DFT results

Calculations on the TS of the protolysis GeH4(g) + PH3(g) → GeH3PH2(g) + H2(g) (via the spin-singlet route) with ωB97X-D3(BJ) yield an interatomic distance R(Ge-H) of the cleaving bond of 1.89 Å, a Mayer bond index of the breaking Ge···H bond of 0.43, an interatomic distance R(H-P) of the cleaving bond of 1.59 Å, a Mayer bond index of the breaking H···P bond of 0.64, a forming Ge–P bond length of 2.54 Å and a Mayer's bond order for the nascent germanium-phosphorus bond of 0.71.

Calculations on the transition state in the aqueous cleavage of the Ge-H bond of GeH2(GeH3)-H (a cluster model of germanium) by HF2⁻ with NH4⁺ (3 further explicit waters, etchant at 1 mol/L, its parts already together, direct path with no adduct; at this point: Ge-F forms, Ge-H breaks and H transfer) with B3LYP-D4/C-PCM yield a d(Ge–H) for the bond to the leaving group of 1.820 Å, an imaginary-mode frequency νi (magnitude) of 568 cm⁻¹, a forming Ge–F bond distance of 2.042 Å and an angle between the forming bond and the leaving-group bond of 177 degrees.

Calculations on the transition state of the gas-phase oxidative addition Rh(C2H4)2(acac) + GeH4 → RhH(C2H4)2(GeH3)(acac) (singlet path; acac: acetylacetonate) with ωB97X-D3(BJ) yield an interatomic distance R(Ge-H) of the cleaving bond of 1.70 Å, a Mayer bond index of the breaking Ge···H bond of 0.52, a forming Rh–Ge bond length of 2.64 Å, a Mayer's bond order for the nascent rhodium-germanium bond of 0.46, a forming Rh–H bond length of 1.68 Å and a Mayer's bond order for the nascent rhodium-hydrogen bond of 0.42.